Simulation summary

compound	symmetry	system	functional	remark	∫(ρ↑ − ρ↓) dV over the atom's Voronoi cell [electrons]
o-HfO<sub>2</sub>	Pca2<sub>1</sub>, No. 29	complex of a F-on-O substitution and an Y-on-Hf substitution, charge +1, spin 1/2, on the O site with 3 Hf at a mean 2.10 Å, about C1 symmetry, nucleus: Y with 6 O at 2.19 to 2.36 Å and 1 F at 2.20 Å, part of the defect, 2.36 Å from the atom with the most spin	DD-PBE0 on HSE06 geometries	the electron may be partly the host's own	-0.002
4H-SiC	-	complex of a Si-on-C antisite defect and a Ti-on-Si substitution, 4H polytype, charge +1, spin 1/2, on the quasi-cubic site of C and the quasi-cubic site of Si, about C3v symmetry, nucleus: Ti with 4 C at 1.97 to 2.16 Å and 4 Si at 2.49 to 2.57 Å, part of the defect, 2.49 Å from the atom with the most spin	r2SCAN on HSE06 geometries	-	0.192